Simulation summary

Within DFT (PBEsol), C4 Hf1 Mo1 Ta2 [Pmm2, no. 25] is found to have a volume of 11.0 Å³ per atom. Mo6AgS8 Chevrel phase was studied in GFN1-xTB (tight binding), where its volume equals 19.0 Å³ per atom. Ga2 In3 N6 Sc1 [Cm, no. 8] was studied in DFT (PBEsol), where its volume equals 13.8 Å³ per atom. Within DFT (PBEsol), ordered Ge0.25Si0.75 [Cm, no. 8] (-0.5% uniaxial strain along [100]) is found to have a volume of 20.7 Å³ per atom.